HSE06 run on CsRbAuBr [R3m] finished: calculated E_g^dir = 3.64 eV, bandgap calculated with spin–orbit coupling (SOC) = 3.35 eV, calculated minimum direct band gap with spin-orbit coupling = 3.60 eV
HSE06 run on HgCdGeSe₄ [I4̄] finished: calculated E_g^dir = 1.49 eV, bandgap calculated with spin–orbit coupling (SOC) = 1.35 eV, calculated minimum direct band gap with spin-orbit coupling = 1.35 eV